{"formula": "amorphous indium zinc oxide with an atomic In:Zn ratio of 2:1", "case": "Zn atom (bonded to 5 O; 2.83 Å from the defect) at interstitial H (charge +1; as a hydroxyl; nearest metals Zn at 2.4 Å, In at 2.5 Å, In at 2.6 Å, In at 2.7 Å and Zn at 2.8 Å)", "xc": "HSE06 on r2SCAN geometries", "remark": "such values missed their lab check; a learned potential made the glass", "quadrupole coupling C_Q of ⁶⁷Zn [MHz]": -11.6}
{"formula": "amorphous phase of In-Ga-Zn-O with 5:1:6 cation stoichiometry", "case": "Zn atom (bonded to 3 O and 1 H; to 4 O without the defect; 1.71 Å from the defect) at an O vacancy holding one H (charge -1; as H on metal; the missing O was bonded to 1 In, 1 Ga and 2 Zn; nearest metals Ga at 1.5 Å, Zn at 1.9 Å, In at 2.0 Å, Zn at 2.7 Å and Zn at 2.8 Å)", "xc": "LAK on r2SCAN geometries", "remark": "such values missed their lab check; a learned potential made the glass; it may ionize in a larger cell; metals trap two of the electrons, and in HSE06 such forms are almost never as stable as charge +1", "quadrupole coupling C_Q of ⁶⁷Zn [MHz]": 40.9}
{"formula": "amorphous phase of In-Ga-Zn-O with 1:1:2 cation stoichiometry", "case": "Zn atom (bonded to 4 O; 3.40 Å from the defect) at an O vacancy (charge +2; the missing O was bonded to 2 In and 2 Zn; nearest metals Zn at 2.3 Å, In at 2.3 Å, In at 2.3 Å, Zn at 2.8 Å and Zn at 3.2 Å)", "xc": "r²SCAN", "remark": "such values missed their lab check; a learned potential made the glass", "quadrupole coupling C_Q of ⁶⁷Zn [MHz]": 28.2, "field-gradient asymmetry η": 0.57}
{"formula": "amorphous indium zinc oxide with an atomic In:Zn ratio of 1:3", "case": "Zn atom (bonded to 4 O at 1.94 to 2.10 Å) (the lower in coupling of 2 such), defect-free, quenched sample 5", "xc": "r²SCAN", "remark": "such values missed their lab check; a learned potential made the glass; the sign means little, as η is near 1", "quadrupole coupling C_Q of ⁶⁷Zn [MHz]": -20.4, "field-gradient asymmetry η": 0.99}
{"formula": "amorphous phase of In-Ga-Zn-O with 1:3:6 cation stoichiometry", "case": "Zn atom (bonded to 5 O; 3.32 Å from the defect) at an O vacancy holding one H (charge -1; as H on metal; the missing O was bonded to 1 In, 1 Ga and 2 Zn; nearest metals Zn at 1.9 Å, Zn at 2.0 Å, Ga at 2.0 Å, In at 2.2 Å and Zn at 2.8 Å)", "xc": "r²SCAN", "remark": "such values missed their lab check; a learned potential made the glass; it may ionize in a larger cell; metals trap two of the electrons, and in HSE06 such forms are almost never as stable as charge +1", "quadrupole coupling C_Q of ⁶⁷Zn [MHz]": 12.6, "field-gradient asymmetry η": 0.63}
{"formula": "amorphous In-Zn oxide (In:Zn = 1:5)", "case": "Zn atom (bonded to 4 O at 1.93 to 2.06 Å) (the higher in coupling of 2 such), defect-free, quenched sample 4", "xc": "r²SCAN", "remark": "such values missed their lab check; a learned potential made the glass", "quadrupole coupling C_Q of ⁶⁷Zn [MHz]": 17.4, "field-gradient asymmetry η": 0.40}
{"formula": "amorphous gallium zinc oxide with an atomic Ga:Zn ratio of 1:2", "case": "Zn atom (bonded to 4 O; 3.99 Å from the defect) at interstitial H (charge -1; as H on metal; nearest metals Zn at 1.6 Å, Zn at 1.8 Å, Ga at 3.2 Å, Ga at 3.4 Å and Zn at 3.5 Å)", "xc": "LAK on r2SCAN geometries", "remark": "such values missed their lab check; a learned potential made the glass; usually not the lowest form at this charge; includes a lasting rearrangement of the glass", "quadrupole coupling C_Q of ⁶⁷Zn [MHz]": 27.9}
{"formula": "amorphous gallium zinc oxide with an atomic Ga:Zn ratio of 2:1", "case": "Zn atom (bonded to 3 O; to 4 O without the defect; 2.70 Å from the defect) at an O vacancy (charge +2; the missing O was bonded to 2 Ga and 2 Zn; nearest metals Ga at 2.2 Å, Zn at 2.4 Å, Ga at 2.4 Å, Zn at 2.7 Å and Zn at 2.8 Å)", "xc": "LAK on r2SCAN geometries", "remark": "such values missed their lab check; a learned potential made the glass", "quadrupole coupling C_Q of ⁶⁷Zn [MHz]": 55.7}
{"formula": "amorphous indium zinc oxide with an atomic In:Zn ratio of 1:2", "case": "Zn atom (bonded to 5 O; 3.87 Å from the defect) at an O vacancy holding one H (charge +1; as H on metal; the missing O was bonded to 4 Zn; nearest metals Zn at 1.8 Å, Zn at 1.8 Å, Zn at 2.0 Å, Zn at 2.4 Å and Zn at 3.1 Å)", "xc": "LAK on r2SCAN geometries", "remark": "such values missed their lab check; a learned potential made the glass", "quadrupole coupling C_Q of ⁶⁷Zn [MHz]": -12.0}
{"formula": "amorphous phase of In-Ga-Zn-O with 2:1:3 cation stoichiometry", "case": "Zn atom (bonded to 5 O at 1.92 to 2.20 Å), defect-free, quenched sample 6", "xc": "r²SCAN", "remark": "such values missed their lab check; a learned potential made the glass; the sign means little, as η is near 1", "quadrupole coupling C_Q of ⁶⁷Zn [MHz]": 27.2, "field-gradient asymmetry η": 0.92}
{"formula": "amorphous phase of In-Ga-Zn-O with 2:1:2 cation stoichiometry", "case": "Zn atom (bonded to 5 O; 3.73 Å from the defect) at an O vacancy holding one H (charge +1; as H on metal; the missing O was bonded to 1 Ga and 3 Zn; nearest metals Zn at 2.0 Å, Zn at 2.2 Å, Ga at 2.3 Å, Zn at 2.7 Å and Zn at 3.3 Å)", "xc": "HSE06 on r2SCAN geometries", "remark": "such values missed their lab check; a learned potential made the glass", "quadrupole coupling C_Q of ⁶⁷Zn [MHz]": 7.2}
{"formula": "amorphous In-Ga-Zn oxide (In:Ga:Zn = 1:4:1)", "case": "Zn atom (bonded to 4 O at 1.91 to 2.15 Å), defect-free, quenched sample 8", "xc": "r²SCAN", "remark": "such values missed their lab check; a learned potential made the glass", "quadrupole coupling C_Q of ⁶⁷Zn [MHz]": 34.8, "field-gradient asymmetry η": 0.47}
{"formula": "amorphous Ga-Zn oxide (Ga:Zn = 5:1)", "case": "Zn atom (bonded to 4 O; 3.53 Å from the defect) at an O vacancy (charge 0; the missing O was bonded to 3 Ga; nearest metals Ga at 1.6 Å, Ga at 1.7 Å, Ga at 2.3 Å, Ga at 3.2 Å and Ga at 3.3 Å)", "xc": "r²SCAN", "remark": "such values missed their lab check; a learned potential made the glass; includes a lasting rearrangement of the glass", "quadrupole coupling C_Q of ⁶⁷Zn [MHz]": -23.8, "field-gradient asymmetry η": 0.63}
{"formula": "amorphous In-Ga-Zn oxide (In:Ga:Zn = 1:1:4)", "case": "Zn atom (bonded to 4 O; 3.84 Å from the defect) at interstitial H (charge +1; as a hydroxyl; nearest metals Zn at 2.4 Å, Zn at 2.4 Å, Zn at 2.5 Å, Zn at 2.7 Å and In at 2.7 Å)", "xc": "r²SCAN", "remark": "such values missed their lab check; a learned potential made the glass", "quadrupole coupling C_Q of ⁶⁷Zn [MHz]": -7.1, "field-gradient asymmetry η": 0.41}
{"formula": "amorphous phase of In-Ga-Zn-O with 3:1:2 cation stoichiometry", "case": "Zn atom (bonded to 4 O; 3.96 Å from the defect) at interstitial H (charge +1; as a hydroxyl; nearest metals Zn at 2.5 Å, In at 2.5 Å, In at 2.8 Å, In at 2.9 Å and Ga at 2.9 Å)", "xc": "HSE06 on r2SCAN geometries", "remark": "such values missed their lab check; a learned potential made the glass", "quadrupole coupling C_Q of ⁶⁷Zn [MHz]": 16.8}
{"formula": "amorphous Ga-Zn oxide (Ga:Zn = 1:1)", "case": "Zn atom (bonded to 4 O; 2.22 Å from the defect) at interstitial H (charge +1; as a hydroxyl; nearest metals Zn at 2.2 Å, Ga at 2.3 Å, Zn at 2.4 Å, Zn at 2.6 Å and Ga at 2.6 Å)", "xc": "HSE06 on r2SCAN geometries", "remark": "such values missed their lab check; a learned potential made the glass; the sign means little, as η is near 1", "quadrupole coupling C_Q of ⁶⁷Zn [MHz]": 18.3}
{"formula": "amorphous indium zinc oxide with an atomic In:Zn ratio of 5:1", "case": "Zn atom (bonded to 4 O; 2.36 Å from the defect) at interstitial H (charge +1; as a hydroxyl; nearest metals Zn at 2.4 Å, In at 2.6 Å, In at 2.7 Å, In at 3.0 Å and In at 3.1 Å)", "xc": "LAK on r2SCAN geometries", "remark": "such values missed their lab check; a learned potential made the glass", "quadrupole coupling C_Q of ⁶⁷Zn [MHz]": -15.5}
{"formula": "amorphous gallium zinc oxide with an atomic Ga:Zn ratio of 1:5", "case": "Zn atom (bonded to 5 O; 3.95 Å from the defect) at an O vacancy holding one H (charge -1; as H on metal; the missing O was bonded to 2 Ga and 1 Zn; nearest metals Ga at 1.6 Å, Zn at 2.0 Å, Ga at 2.9 Å, Zn at 3.0 Å and Zn at 3.3 Å)", "xc": "LAK on r2SCAN geometries", "remark": "such values missed their lab check; a learned potential made the glass; metals trap two of the electrons, and in HSE06 such forms are almost never as stable as charge +1", "quadrupole coupling C_Q of ⁶⁷Zn [MHz]": 10.5}
{"formula": "amorphous phase of In-Ga-Zn-O with 3:1:1 cation stoichiometry", "case": "Zn atom (bonded to 3 O at 1.87 to 1.90 Å), defect-free, quenched sample 5", "xc": "r²SCAN", "remark": "such values missed their lab check; a learned potential made the glass", "quadrupole coupling C_Q of ⁶⁷Zn [MHz]": 54.3, "field-gradient asymmetry η": 0.13}
{"formula": "amorphous phase of In-Ga-Zn-O with 4:1:1 cation stoichiometry", "case": "Zn atom (bonded to 4 O at 1.89 to 2.06 Å), defect-free, quenched sample 7", "xc": "HSE06 on r2SCAN geometries", "remark": "such values missed their lab check; a learned potential made the glass", "quadrupole coupling C_Q of ⁶⁷Zn [MHz]": 23.9}
{"formula": "amorphous indium zinc oxide with an atomic In:Zn ratio of 1:1", "case": "Zn atom (bonded to 4 O; 3.67 Å from the defect) at an O vacancy holding one H (charge -1; as H on metal; the missing O was bonded to 1 In and 2 Zn; nearest metals Zn at 1.8 Å, In at 2.4 Å, Zn at 2.4 Å, In at 3.4 Å and Zn at 3.7 Å)", "xc": "LAK on r2SCAN geometries", "remark": "such values missed their lab check; a learned potential made the glass; it may ionize in a larger cell; metals trap two of the electrons, and in HSE06 such forms are almost never as stable as charge +1", "quadrupole coupling C_Q of ⁶⁷Zn [MHz]": 17.6}
{"formula": "amorphous phase of In-Ga-Zn-O with 3:2:1 cation stoichiometry", "case": "Zn atom (bonded to 4 O; 3.03 Å from the defect) at interstitial H (charge -1; as H on metal; nearest metals In at 1.8 Å, In at 1.9 Å, Zn at 3.0 Å, In at 3.2 Å and Ga at 3.2 Å)", "xc": "HSE06 on r2SCAN geometries", "remark": "such values missed their lab check; a learned potential made the glass; usually not the lowest form at this charge; includes a lasting rearrangement of the glass", "quadrupole coupling C_Q of ⁶⁷Zn [MHz]": 6.5}
{"formula": "amorphous phase of In-Ga-Zn-O with 4:2:3 cation stoichiometry", "case": "Zn atom (bonded to 4 O; 3.70 Å from the defect) at an O vacancy holding one H (charge -1; as H on metal; the missing O was bonded to 1 In, 1 Ga and 2 Zn; nearest metals Zn at 1.6 Å, Ga at 1.7 Å, Zn at 2.0 Å, In at 2.6 Å and Zn at 3.2 Å)", "xc": "LAK on r2SCAN geometries", "remark": "such values missed their lab check; a learned potential made the glass; it may ionize in a larger cell; metals trap two of the electrons, and in HSE06 such forms are almost never as stable as charge +1", "quadrupole coupling C_Q of ⁶⁷Zn [MHz]": 24.1}
{"formula": "amorphous phase of In-Ga-Zn-O with 2:3:1 cation stoichiometry", "case": "Zn atom (bonded to 4 O; 3.57 Å from the defect) at an O vacancy holding two H (charge +2; as one H on metal and a hydroxyl; the missing O was bonded to 1 In and 2 Ga; nearest metals Ga at 1.9 Å, In at 1.9 Å, Ga at 3.1 Å, Ga at 3.2 Å and Ga at 3.6 Å)", "xc": "LAK on r2SCAN geometries", "remark": "such values missed their lab check; a learned potential made the glass; includes a lasting rearrangement of the glass", "quadrupole coupling C_Q of ⁶⁷Zn [MHz]": 21.1}